Calculated properties

| crystal | symmetry | case | theory | result |
|---|---|---|---|---|
| (112̄0)-oriented ZnAg₂MgY₄ surface | R3̄m, #166 | terminated by ZnAg2MgY4 over ZnAg2MgY4 | r²SCAN | displacement of surface magnesium atoms away from the middle of the slab 0.26 Å; displacement of surface silver atoms away from the middle of the slab -0.30 Å; displacement of surface zinc atoms away from the middle of the slab -0.25 Å |
| (001)-oriented ordered Mg₁.₅Zn₀.₅In surface | P4/mmm, #123 | terminated by half a layer of Mg over In | r²SCAN | displacement of surface magnesium atoms away from the middle of the slab -0.33 Å |
| (101̄0)-oriented SnHgYb surface | P6₃mc, #186 | terminated by HgSn over 2 Yb | r²SCAN | displacement of surface mercury atoms away from the middle of the slab 0.08 Å; displacement of surface tin atoms away from the middle of the slab 0.14 Å |
| vanadium (V) | Im3̄m, #229 | (211) surface, terminated by half a layer of V over V | r²SCAN | displacement of surface vanadium atoms away from the middle of the slab -0.26 Å |
| (001)-oriented Bi₂NbTi₅ surface | P4̄m2, #115 | terminated by half a layer of Ti over Bi | r²SCAN | displacement of surface titanium atoms away from the middle of the slab -0.22 Å |
| (110)-oriented BeHgS₂ surface | I4̄2d, #122 | terminated by S over HgBe | r²SCAN | displacement of surface sulfur atoms away from the middle of the slab 0.10 Å |
| SrSn2As2 | R-3m | (01-12) surface, ending in Sn over As | r2SCAN+rVV10 | displacement of surface tin atoms away from the middle of the slab -0.36 Å |
| (111)-oriented In₂Rh surface | P4/mmm, #123 | terminated by In2Rh over In2Rh | r²SCAN | displacement of surface indium atoms away from the middle of the slab 0.20 Å; displacement of surface rhodium atoms away from the middle of the slab -0.14 Å |
| potassium orthostannate (K₄SnO₄) | P1̄, #2 | (101) surface, terminated by K over K and O | r²SCAN | displacement of surface potassium atoms away from the middle of the slab -0.08 Å |
| (101̄0)-oriented NiGdP surface | P6₃/mmc, #194 | terminated by half a layer of Gd over NiP | r²SCAN | displacement of surface gadolinium atoms away from the middle of the slab -0.27 Å |
| (101)-oriented SnSbSe₃ surface | P2₁/m, #11 | terminated by Sb over Se | r2SCAN+rVV10 | displacement of surface antimony atoms away from the middle of the slab -0.14 Å |
| CsTa3O6(SeO3)2 | P-3m1 | (10-12) surface, ending in O over O and Se | r²SCAN | displacement of surface oxygen atoms away from the middle of the slab 0.33 Å |
| (213̄4)-oriented InBi₃O₆ surface | R3̄, #148 | terminated by O over O and Bi₂O | r²SCAN | displacement of surface oxygen atoms away from the middle of the slab -1.05 Å |
| (102)-oriented Bi₂NdO₄Cl surface | P4/mmm, #123 | terminated by O over O and Bi | r²SCAN | displacement of surface oxygen atoms away from the middle of the slab -0.25 Å |
| (103)-oriented Ir₂CaSi₂ surface | I4/mmm, #139 | terminated by Ir over Si | r²SCAN | displacement of surface iridium atoms away from the middle of the slab -0.25 Å |
| (010)-oriented Ga₂Rh₂Sr surface | Fddd, #70 | terminated by Ga over SrRh₂ | r²SCAN | displacement of surface gallium atoms away from the middle of the slab -0.15 Å |